First-principles data

Task: estimate the LDA result for B2 MgSc.
Answer: DOS within ~0.4 eV of EF 1.125 states/eV per atom

Task: estimate the LAK result for Ta3Nb5N8 (Imm2) (-1.2% strain applied along the [001] axis).
Answer: DOS within ~0.4 eV of EF 0.151 states/eV per atom

Task: estimate the LDA result for ZrPtSi2 (Pmma).
Answer: DOS within ~0.4 eV of EF 0.517 states/eV per atom

Q: What does PBEsol give for TiW2NbO8 (P2/m) (+1% (010) biaxial strain)?
A: The DOS within ~0.4 eV of EF is 0.475 states/eV per atom, the strain energy per atom is 3.125 meV atom⁻¹ and the average in-plane stress (tensile positive) is 4.719 GPa.

Task: estimate the PBEsol result for MnP-type palladium monosilicide (Pnma).
Answer: DOS within ~0.4 eV of EF 0.285 states/eV per atom

Q: What does PBE give for CSi2 (Cm)?
A: The DOS within ~0.4 eV of EF is 0.149 states/eV per atom.

Q: What does rev-vdW-DF2 give for ScB2P3 (Cmcm) (remark: doubtful)?
A: The DOS within ~0.4 eV of EF is 0.442 states/eV per atom.

Task: estimate the LDA+SOC result for Pt4SSe4Te3 (P3m1) (+1.5% (0001) biaxial strain) (remark: doubtful: the average over energy may be far from the value at the Fermi level itself, and can even change the other way).
Answer: DOS within ~0.4 eV of EF 0.342 states/eV per atom